| Compound | System | Functional | d$_{min}$(S-Mo) [Å] | Q$_{Bader}$ of solute S [e] | Voronoi cell volume of the S solute [Å^3] |
|---|---|---|---|---|---|
| interstitial sulfur in the asymmetric Σ75 52.2° grain boundary (3 $\bar{4}$ 0)/(2 $\bar{1}$1 10) of body-centred cubic molybdenum | site ranked 67 of 93 from the most stable by a learned potential, 0.67 solute atoms per nm² | r²SCAN | 2.29 | -1.17 | 13.9 |